DFT results

DFT-r2SCAN gives Zr2(PO4)2(SO4) (space group Cc) a hole Frohlich coupling of 8.73 and a mean longitudinal polar phonon of 81 meV. DFT-r2SCAN gives Ba3LaInO6 (space group R-3c) a highest polar longitudinal frequency of 500 cm-1. HSE06 with spin–orbit coupling predicts that LiSbS2 (space group C2/c) has a undoped conductivity over relaxation time (600 K) of 0.00095 ×10¹⁸ per Ω m s and a undoped conductivity over relaxation time (900 K) of 0.033 ×10¹⁸ per Ω m s. r2SCAN+rVV10 predicts that bismuth selenide (Bi8Se9) (space group R-3m) has a rms displacement along one axis at 0 K (Bi) of 0.038 Å and a rms displacement along one axis at 0 K (Se) of 0.045 Å. HSE06 with spin–orbit coupling predicts that mercury tin sulfide (HgSnS) (space group Cmcm) has a undoped Seebeck coefficient (300 K) of -16 μV/K, a undoped Seebeck coefficient (600 K) of -18 μV/K and a undoped Seebeck coefficient (900 K) of -16 μV/K. r2SCAN+rVV10 predicts that Bi2TeS5 (space group Cmcm) has a nearest neighbours (Te–S) of 2.35 Å and a nearest neighbours (Bi–S) of 2.59 Å. DFT-r2SCAN gives AgCrSnSe4 (space group Imma) (at 600 K) a frequency below which heat is carried (50%) of 30 cm-1 and a frequency below which heat is carried (90%) of 92 cm-1. DFT-r2SCAN predicts that strontium aluminum hydride (SrAlH5) (space group Pbcm) has a rms displacement along one axis at 298 K (Sr) of 0.105 Å, a rms displacement along one axis at 298 K (Al) of 0.093 Å and a rms displacement along one axis at 298 K (H) of 0.162 Å. r2SCAN+U and HSE06 predicts that Co-1212 (Sr2YCu2CoO7) has a largest shear thickness coupling k2 of 1.0 %, a largest clamped film e31f of 0.40 C/m² and a largest harvesting figure of 1.1 GPa. r2SCAN+rVV10 gives gold indium telluride (AuIn5Te8) (space group C2) a mean on site force constant (Au) of 49 N/m, a mean on site force constant (In) of 110 N/m and a mean on site force constant (Te) of 98 N/m. r2SCAN+U gives FeTiSbO6 (space group P42nm) (at 300 K) a lattice thermal conductivity within one 100 nm grain (a) of 8.6 W/(m K), a lattice thermal conductivity within one 100 nm grain (b) of 8.6 W/(m K) and a lattice thermal conductivity within one 100 nm grain (c) of 8.3 W/(m K). DFT-r2SCAN gives Nb3Sb2Te5 (space group I-43m) (remark: signs depend on the cell's orientation) a second-harmonic coefficient (d14) of 11.3 pm/V. DFT-r2SCAN gives Ta3P6TeO24 (space group R3) a mean phonon frequency of 479 cm-1, a Debye temperature of the mean phonon frequency of 918 K, a widest phonon gap of 285 cm-1, a zero point energy of 89.0 meV/atom and an isochoric specific heat at 298 K of 0.450 J/(g K). DFT-r2SCAN predicts that samarium rhenium oxide (Sm3ReO7) (space group Amm2) has a rms displacement along one axis at 298 K (Sm) of 0.073 Å, a rms displacement along one axis at 298 K (Re) of 0.060 Å and a rms displacement along one axis at 298 K (O) of 0.095 Å. DFT-r2SCAN gives beryllium arsenide (BeAs2) (space group P21/c) (at a temperature of 600 K) a lattice thermal conductivity of 18 W/(m K), an isotopically pure lattice thermal conductivity of 18 W/(m K), a lattice thermal conductivity in 100 nm grains of 7.3 W/(m K), a lattice thermal diffusivity of 8.6 mm²/s, an isochoric heat capacity of 2.04 MJ/(m³ K) and a heat capacity weighted anharmonic linewidth percent of frequency of 0.92. r2SCAN with spin–orbit coupling gives electrons in ErPtSb (space group F-43m) (remark: The undoped crystal's own electrons and holes change the coefficient by 10 μV/K or more up to 10¹⁸ per cm³ at 600 K and up to 10¹⁹ at 900 K, and the second set's often at heavier doping and lower temperature too. Those values hang on the gap, and on giving electrons and holes the same relaxation time. In the DFT code and without spin-orbit coupling, HSE06 gives these bands a gap of 0.67 eV) a Seebeck coefficient at 600 K (doping 1e+18 per cm³) of -104 μV/K, a Seebeck coefficient at 600 K (doping 1e+19 per cm³) of -191 μV/K, a Seebeck coefficient at 600 K (doping 1e+20 per cm³) of -209 μV/K and a Seebeck coefficient at 600 K (doping 1e+21 per cm³) of -126 μV/K. r2SCAN+rVV10 predicts that Cr2SeS3 (space group P3m1) (at a temperature of 300 K) has a median speed (heat carriers along the best direction) of 2.9 km/s and a median lifetime (heat carriers along the best direction) of 20 ps. HSE06 with spin–orbit coupling predicts that RhSbP (space group P21/c) has a undoped conductivity over relaxation time (600 K) of 0.0097 ×10¹⁸ per Ω m s and a undoped conductivity over relaxation time (900 K) of 0.21 ×10¹⁸ per Ω m s. r2SCAN+rVV10 predicts that CsGdCdSe3 (space group Cmcm) (at 300 K) has a median free path (heat carriers) of 13 nm, a median speed (heat carriers) of 1.4 km/s and a median lifetime (heat carriers) of 10 ps. r2SCAN with spin–orbit coupling gives holes in Y4MgSe7 (space group Cm) (remark: The undoped crystal's own electrons and holes change the coefficient by 10 μV/K or more up to 10¹⁸ per cm³ at 900 K, and the second set's often at heavier doping and lower temperature too. Those values hang on the gap, and on giving electrons and holes the same relaxation time. r2SCAN usually makes a gap too narrow. HSE06 gives these bands a gap of 1.31 eV) a Seebeck coefficient at 900 K (doping 1e+18 per cm³) of 542 μV/K, a Seebeck coefficient at 900 K (doping 1e+19 per cm³) of 408 μV/K, a Seebeck coefficient at 900 K (doping 1e+20 per cm³) of 219 μV/K and a Seebeck coefficient at 900 K (doping 1e+21 per cm³) of 76 μV/K. DFT-r2SCAN predicts that Be2Sn2As3P (space group C2) has a highest phonon frequency of 555 cm-1, a highest longitudinal phonon frequency at gamma of 555 cm-1, a mean phonon frequency of 254 cm-1, a Debye temperature of the mean phonon frequency of 487 K, a widest phonon gap of 121 cm-1 and a zero point energy of 47.2 meV/atom. r2SCAN and HSE06 gives barium ruthenium oxide (Ba5Ru2O10) (space group C2221) a strongest infrared line of 601 cm-1, a strongest infrared line's intensity of 2198 km/mol, a total infrared intensity of 14419 km/mol and a highest polar longitudinal frequency of 741 cm-1. HSE06 with spin–orbit coupling predicts that electrons in MgHf2O5 (space group Cmcm) has a highest power factor over relaxation time (with a coefficient of at least 100 microvolt per K, 300 K) of 3.3 ×10¹⁰ W/(m K² s). DFT-r2SCAN predicts that La2ThS5 (space group Pnma) (at 300 K) has a lattice thermal conductivity within one 100 nm grain (a) of 1.4 W/(m K), a lattice thermal conductivity within one 100 nm grain (b) of 1.9 W/(m K) and a lattice thermal conductivity within one 100 nm grain (c) of 1.6 W/(m K). HSE06 with spin–orbit coupling gives electrons in BaTiN2 (space group P4/nmm) a Seebeck coefficient at 900 K (doping 1e+18 per cm³) of -559 μV/K, a Seebeck coefficient at 900 K (doping 1e+19 per cm³) of -361 μV/K and a Seebeck coefficient at 900 K (doping 1e+20 per cm³) of -165 μV/K. r2SCAN+U and HSE06 gives Fe5Si3O12 (space group Cc) an electronic permittivity of 3.88, an ionic permittivity of 14.4, a refractive index of 1.97, a birefringence of 0.005, a reflectance below the gap of 0.107 and an electronic polarisability of 23.7 Å³ per formula unit. r2SCAN+U predicts that paramontroseite VO2 (at a temperature of 600 K) has a median speed (heat carriers along the worst direction) of 2.7 km/s and a median lifetime (heat carriers along the worst direction) of 7.2 ps. DFT-r2SCAN gives magnesium beryllium selenide (MgBeSe2) (space group Cm) (at a temperature of 600 K) a frequency below which heat is carried in 100 nm grains (50%) of 75 cm-1 and a frequency below which heat is carried in 100 nm grains (90%) of 148 cm-1. DFT-r2SCAN gives Nb2FeNiSn2 (space group I-42d) (at 300 K) a lattice thermal conductivity within one 100 nm grain (a) of 10 W/(m K), a lattice thermal conductivity within one 100 nm grain (b) of 10 W/(m K) and a lattice thermal conductivity within one 100 nm grain (c) of 9.7 W/(m K). DFT-r2SCAN gives yttrium germanide (Y5Ge4) (space group Cmce) a formation energy of -0.99 eV per atom. DFT-r2SCAN predicts that CaBiO3 (space group R3) (at 300 K) has a cubic forces at classical thermal displacements percent of harmonic of 17, a four phonon percent of heat carrying phonons scattering of 7 and a tunnelling percent of conductivity of 10. r2SCAN+rVV10 predicts that RbLiCe2S4 (space group Cmcm) (at 300 K) has a frequency below which heat is carried in 100 nm grains (50%) of 52 cm-1 and a frequency below which heat is carried in 100 nm grains (90%) of 129 cm-1.